Computed values

Ag$_2$Li$_2$TiS$_4$ (I$\bar{4}$2m, no. 121), -2% uniaxial strain parallel to [001] / PBEsol / median energy of the optical transitions 3.997 eV / energy relative to the unstrained cell 0.830 meV/atom / uniaxial stress, positive in tension -0.605 GPa
Sr$_2$HfNiO$_6$ (P4/mmm, no. 123), biaxial ε$_∥$ = -0.75%, (110) plane / PBEsol (remark: doubtful: the average over energy may be far from the value at the Fermi level itself, and can even change the other way) / density of states within about 0.2 eV of the Fermi level 0.864 states/eV per atom
Zn$_2$Sb$_2$O$_7$ (C2/m, no. 12) / PET-OMAD-S (machine-learned potential) / volume 14.4 Å³ per atom
NbPdSi (Pnma, no. 62), biaxial ε$_∥$ = -1.2%, (010) plane / HSE06 / computed band gap 0.00 eV
V$_5$Cr$_3$ (P4/mmm, no. 123) / PBEsol (remark: doubtful: two programs disagree under PBEsol) / reflectance at 589 nm 60.95 % / refractive index at 589 nm 4.090 / extinction coefficient at 589 nm 3.998 / refractive index at 193 nm 0.673 / extinction coefficient at 193 nm 2.306
AgSbS$_2$ (Pnma, no. 62) / LDA / computed band gap 1.19 eV [lab value: AgSbS2 (phase not stated): band gap = 1.72 eV]
La$_3$IrNi$_2$Pb$_3$ (P$\bar{6}$2m, no. 189), biaxial ε$_∥$ = -0.75%, (0001) plane / PET-MAD-S 1.6 (machine-learned potential) / volume 23.7 Å³ per atom
Nb$_2$ZrSeTe$_5$ (P3m1, no. 156) / r2SCAN+D3(BJ) / density 6.808 g/cm³ / mean distance to the nearest neighbour 2.788 Å / lattice constant a 3.728 Å / lattice constant c 20.15 Å / mean distance from the Nb site to its 6 nearest neighbours 2.765 Å